Simulation summary

Compound & Symmetry & Functional & G-modulus [GPa] & Young's modulus (Y) [GPa] \\
\hline
HfAuGa & P-6m2 & r2SCAN meta-GGA & 71 & 182 \\